{"formula": "WRh", "sg": "Pmma", "xc": "PBEsol+DMFT", "largest persistent d-electron local moment in the paramagnet [Bohr magnetons]": 0.043, "largest instantaneous d-shell magnetic moment [Bohr magnetons]": 1.274, "quasiparticle mass enhancement": 1.041}